crystal, case, functional, remark, result
isolated neutral Mg–Ga atom pair, "lowest electronic state found, relative to the separate atoms", scalar-relativistic PBE0, not checked against measurements, interaction energy ΔE_int at 1.1 Å 39.83 eV; interaction energy ΔE_int at 1.2 Å 27.27 eV; interaction energy ΔE_int at 1.3 Å 19.20 eV; interaction energy ΔE_int at 1.4 Å 13.76 eV; interaction energy ΔE_int at 1.5 Å 9.928 eV; interaction energy ΔE_int at 1.6 Å 7.175 eV
isolated neutral V–Y atom pair, "lowest electronic state found, relative to the separate atoms", scalar-relativistic r2SCAN, not checked against measurements; r2SCAN's free V atom has a configuration that isn't the lowest in CCSD(T), interaction energy ΔE_int at 0.9 Å 185.8 eV; interaction energy ΔE_int at 1 Å 116.3 eV; interaction energy ΔE_int at 1.1 Å 72.47 eV; interaction energy ΔE_int at 1.2 Å 45.04 eV; interaction energy ΔE_int at 1.3 Å 27.58 eV; interaction energy ΔE_int at 1.4 Å 16.38 eV
isolated neutral Mg–Os atom pair, "lowest electronic state found, relative to the separate atoms", scalar-relativistic ωB97M-V, "not checked against measurements; lacks spin-orbit coupling, which matters here", interaction energy ΔE_int at 1.5 Å 13.35 eV; interaction energy ΔE_int at 1.6 Å 8.943 eV; interaction energy ΔE_int at 1.8 Å 3.783 eV; interaction energy ΔE_int at 2 Å 1.363 eV; interaction energy ΔE_int at 2.2 Å 0.139 eV; interaction energy ΔE_int at 2.4 Å -0.309 eV
isolated neutral C–La atom pair, "lowest electronic state found, relative to the separate atoms", scalar-relativistic r2SCAN, not checked against measurements; r2SCAN's free La atom has a configuration that isn't the lowest in CCSD(T), interaction energy ΔE_int at 1.4 Å 2.288 eV; interaction energy ΔE_int at 1.5 Å -1.178 eV; interaction energy ΔE_int at 1.6 Å -3.219 eV
an isolated pair of neutral Ge and Hg atoms, "lowest electronic state found, relative to the separate atoms", scalar-relativistic LDA, not checked against measurements, interaction energy ΔE_int at 1.4 Å 32.72 eV; interaction energy ΔE_int at 1.5 Å 20.42 eV; interaction energy ΔE_int at 1.6 Å 12.50 eV; interaction energy ΔE_int at 1.8 Å 4.100 eV; interaction energy ΔE_int at 2 Å 0.654 eV; interaction energy ΔE_int at 2.2 Å -0.653 eV
isolated neutral Li–Rh atom pair, "lowest electronic state found, relative to the separate atoms", scalar-relativistic PBE0, not checked against measurements, interaction energy ΔE_int at 0.35 Å 807.6 eV; interaction energy ΔE_int at 0.4 Å 565.9 eV; interaction energy ΔE_int at 0.45 Å 404.6 eV; interaction energy ΔE_int at 0.5 Å 295.2 eV; interaction energy ΔE_int at 0.6 Å 166.2 eV; interaction energy ΔE_int at 0.7 Å 98.33 eV
isolated neutral Cl–W atom pair, "lowest electronic state found, relative to the separate atoms", scalar-relativistic LDA, not checked against measurements, interaction energy ΔE_int at 0.7 Å 549.4 eV; interaction energy ΔE_int at 0.8 Å 333.8 eV; interaction energy ΔE_int at 0.9 Å 204.5 eV
an isolated pair of neutral Fe and Kr atoms, "lowest electronic state found, relative to the separate atoms", scalar-relativistic Hartree-Fock, not checked against measurements, interaction energy ΔE_int at 1.2 Å 53.57 eV; interaction energy ΔE_int at 1.3 Å 37.32 eV; interaction energy ΔE_int at 1.4 Å 25.95 eV; interaction energy ΔE_int at 1.5 Å 18.29 eV; interaction energy ΔE_int at 1.6 Å 13.09 eV; interaction energy ΔE_int at 1.8 Å 7.104 eV
isolated neutral Pt–Hg atom pair, "lowest electronic state found, relative to the separate atoms", scalar-relativistic ωB97M-V, "not checked against measurements; lacks spin-orbit coupling, which matters here", interaction energy ΔE_int at 2 Å 2.998 eV; interaction energy ΔE_int at 2.2 Å 0.244 eV; interaction energy ΔE_int at 2.4 Å -0.639 eV
isolated neutral Sr–Lu atom pair, "lowest electronic state found, relative to the separate atoms", scalar-relativistic CCSD(T), not checked against measurements, interaction energy ΔE_int at 1.1 Å 144.7 eV; interaction energy ΔE_int at 1.2 Å 96.15 eV; interaction energy ΔE_int at 1.3 Å 65.38 eV; interaction energy ΔE_int at 1.4 Å 45.21 eV; interaction energy ΔE_int at 1.5 Å 31.69 eV; interaction energy ΔE_int at 1.6 Å 22.38 eV
an isolated pair of neutral Pd and Os atoms, "lowest electronic state found, relative to the separate atoms", scalar-relativistic PBE0, not checked against measurements, interaction energy ΔE_int at 0.9 Å 409.1 eV; interaction energy ΔE_int at 1 Å 246.4 eV
an isolated pair of neutral K and Hg atoms, "lowest electronic state found, relative to the separate atoms", scalar-relativistic LDA, not checked against measurements, interaction energy ΔE_int at 0.3 Å 8720.1 eV; interaction energy ΔE_int at 0.35 Å 5868.1 eV; interaction energy ΔE_int at 0.4 Å 4059.2 eV; interaction energy ΔE_int at 0.45 Å 2875.8 eV; interaction energy ΔE_int at 0.5 Å 2091.5 eV; interaction energy ΔE_int at 0.6 Å 1183.1 eV
isolated neutral V–Zr atom pair, "lowest electronic state found, relative to the separate atoms", scalar-relativistic PBE0, not checked against measurements, interaction energy ΔE_int at 2 Å -1.780 eV
isolated neutral Rb–Pt atom pair, "lowest electronic state found, relative to the separate atoms", scalar-relativistic r2SCAN, not checked against measurements, interaction energy ΔE_int at 0.35 Å 9806.0 eV; interaction energy ΔE_int at 0.4 Å 6757.2 eV; interaction energy ΔE_int at 0.45 Å 4758.0 eV; interaction energy ΔE_int at 0.5 Å 3376.6 eV; interaction energy ΔE_int at 0.6 Å 1797.2 eV; interaction energy ΔE_int at 0.7 Å 1037.4 eV
an isolated pair of neutral Si and Pd atoms, "lowest electronic state found, relative to the separate atoms", scalar-relativistic MP2, not checked against measurements, interaction energy ΔE_int at 2 Å -3.679 eV
an isolated pair of neutral Na and Ti atoms, "lowest electronic state found, relative to the separate atoms", scalar-relativistic ωB97M-V, not checked against measurements, interaction energy ΔE_int at 2.6 Å -0.155 eV
isolated neutral Ni–Bi atom pair, "lowest electronic state found, relative to the separate atoms", scalar-relativistic LDA, "not checked against measurements; lacks spin-orbit coupling, which matters here", interaction energy ΔE_int at 1.6 Å 8.805 eV; interaction energy ΔE_int at 1.8 Å 0.740 eV; interaction energy ΔE_int at 2 Å -2.332 eV; interaction energy ΔE_int at 2.2 Å -3.236 eV
isolated neutral Fe–Au atom pair, "lowest electronic state found, relative to the separate atoms", scalar-relativistic LDA, not checked against measurements, interaction energy ΔE_int at 0.8 Å 424.8 eV; interaction energy ΔE_int at 0.9 Å 252.1 eV; interaction energy ΔE_int at 1 Å 153.6 eV; interaction energy ΔE_int at 1.1 Å 95.41 eV; interaction energy ΔE_int at 1.2 Å 59.88 eV; interaction energy ΔE_int at 1.3 Å 37.18 eV
an isolated pair of neutral Mg and Hg atoms, "lowest electronic state found, relative to the separate atoms", scalar-relativistic CCSD(T), not checked against measurements, interaction energy ΔE_int at 1.2 Å 55.22 eV; interaction energy ΔE_int at 1.3 Å 37.19 eV; interaction energy ΔE_int at 1.4 Å 25.45 eV; interaction energy ΔE_int at 1.5 Å 17.67 eV; interaction energy ΔE_int at 1.6 Å 12.41 eV; interaction energy ΔE_int at 1.8 Å 6.270 eV
isolated neutral Mg–Ar atom pair, "lowest electronic state found, relative to the separate atoms", scalar-relativistic r2SCAN, not checked against measurements, interaction energy ΔE_int at 0.4 Å 1055.1 eV; interaction energy ΔE_int at 0.45 Å 784.9 eV; interaction energy ΔE_int at 0.5 Å 579.6 eV; interaction energy ΔE_int at 0.6 Å 332.4 eV; interaction energy ΔE_int at 0.7 Å 205.5 eV; interaction energy ΔE_int at 0.8 Å 135.7 eV
isolated neutral He–Ca atom pair, "lowest electronic state found, relative to the separate atoms", scalar-relativistic LDA, not checked against measurements, interaction energy ΔE_int at 0.05 Å 8185.9 eV; interaction energy ΔE_int at 0.07 Å 5227.0 eV; interaction energy ΔE_int at 0.1 Å 3118.8 eV; interaction energy ΔE_int at 0.125 Å 2207.8 eV; interaction energy ΔE_int at 0.15 Å 1647.1 eV; interaction energy ΔE_int at 0.2 Å 1016.6 eV
an isolated pair of neutral Ni and Sr atoms, "lowest electronic state found, relative to the separate atoms", scalar-relativistic LDA, not checked against measurements, interaction energy ΔE_int at 0.6 Å 952.9 eV; interaction energy ΔE_int at 0.7 Å 534.1 eV; interaction energy ΔE_int at 0.8 Å 296.7 eV; interaction energy ΔE_int at 0.9 Å 171.0 eV; interaction energy ΔE_int at 1 Å 101.5 eV; interaction energy ΔE_int at 1.1 Å 60.98 eV
isolated neutral Mg–Tl atom pair, "lowest electronic state found, relative to the separate atoms", scalar-relativistic LDA, "not checked against measurements; lacks spin-orbit coupling, which matters here", interaction energy ΔE_int at 2.6 Å -0.578 eV; interaction energy ΔE_int at 2.8 Å -0.703 eV
an isolated pair of neutral Sr and I atoms, "lowest electronic state found, relative to the separate atoms", scalar-relativistic LDA, not checked against measurements, interaction energy ΔE_int at 0.35 Å 7967.9 eV; interaction energy ΔE_int at 0.4 Å 5473.4 eV; interaction energy ΔE_int at 0.45 Å 3897.8 eV; interaction energy ΔE_int at 0.5 Å 2883.5 eV; interaction energy ΔE_int at 0.6 Å 1679.5 eV; interaction energy ΔE_int at 0.7 Å 1002.1 eV